First-principles data

Compound & System & Method & Remark & Mean Born dynamical charge of oxygen in the a direction [e] & Mean Born effective charge Z*$_{bb}$ of O [e] & Mean Z*$_{cc}$(O) [e] \\
\hline
perovskite-structured SrTiO$_3$ & (110) film clamped to the lattice of LaNiO3, space group Imm2, pseudocubic axes a ≤ b & PBEsol on r2SCAN+rVV10 geometries & not checked against measurements & -3.25 & -3.25 & -3.30 \\